Crystal	Symmetry	Case	Method	Remark	Result
Pt2AuZn6	C2/m	197Au Mössbauer resonance	r2SCAN meta-GGA	-	quadrupole splitting (QS) at the Au site 1.57 mm/s; gold electric field gradient (Vzz) 14.6 ×10²¹ V/m²; electric field gradient asymmetry η at the gold nucleus 0.30
Yb/GaSb (001)	-	-	r2SCAN meta-GGA	-	interfacial energy -2.79 J m-2
Ni4AuAl5	P4/mmm	-	r2SCAN meta-GGA	-	gold electric field gradient (Vzz) 4.00 ×10²¹ V/m²; electric field gradient asymmetry η at the gold nucleus 0.00; magnitude of the Au quadrupole coupling constant 52.9 MHz; highest nuclear quadrupole resonance frequency of gold 26.4 MHz
LaIrGe	P63/mmc	-	r2SCAN meta-GGA	-	magnitude of the Ir quadrupole coupling constant 555 MHz; highest nuclear quadrupole resonance frequency of iridium 277 MHz
IrAsTe	P21/c	-	r2SCAN meta-GGA	-	iridium electric field gradient (Vzz) 6.96 ×10²¹ V/m²; electric field gradient asymmetry η at the iridium nucleus 0.99; magnitude of the Ir quadrupole coupling constant 137 MHz; highest nuclear quadrupole resonance frequency of iridium 79.2 MHz
HfZr2IrAu2Al3	Amm2	-	r2SCAN meta-GGA	-	iridium electric field gradient (Vzz) -13.3 ×10²¹ V/m²; electric field gradient asymmetry η at the iridium nucleus 0.06; magnitude of the Ir quadrupole coupling constant 263 MHz; highest nuclear quadrupole resonance frequency of iridium 132 MHz
Zr3NiIrCuAl3	P-6	-	r2SCAN meta-GGA	-	iridium electric field gradient (Vzz) 48.7 ×10²¹ V/m²; electric field gradient asymmetry η at the iridium nucleus 0.00; magnitude of the Ir quadrupole coupling constant 960 MHz; highest nuclear quadrupole resonance frequency of iridium 480 MHz
gillespite II (BaFeSi4O10)	-	at 300 K	r2SCAN+U	-	median vg (heat carriers, lowest-κ direction) 1.6 km/s
Ba5Bi2OTe	P4/mmm	-	r2SCAN+SOC	The undoped crystal's own electrons and holes change the coefficient by 10 μV/K or more up to 10¹⁸ per cm³ at 600 K and up to 10¹⁹ at 900 K, and the second set's often at heavier doping and lower temperature too. Those values hang on the gap, and on giving electrons and holes the same relaxation time. r2SCAN usually makes a gap too narrow. HSE06 gives these bands a gap of 0.39 eV	thermopower S (undoped, c direction, 900 K) -184 uV/K
NaFeMo2O8	C2/c	at 300 K	r2SCAN+U	-	median vg (heat carriers, lowest-κ direction) 1.2 km/s; κ-weighted median phonon lifetime for transport along the least conductive direction 2.6 ps
Ba2LaNbO6	C2/m	La-on-Nb antisite defect, in the growth that favours it most	r2SCAN with HSE06 band edges	further charges may be stable	energy of defect formation with the Fermi level at the gap centre 0.97 eV
Fr2BiF6	P-3m1	-	HSE06 hybrid DFT	-	computed Eg 1.5 eV